Calculated properties

With r2SCAN+D3(BJ), we obtain for Be2ZnCdSe4 (Pc) (remark: doubtful: it includes the strain energy of another functional's geometry) an energy of mixing from BeZnSe2 and BeCdSe2 in the Pna21 structure of 6.346 meV/atom.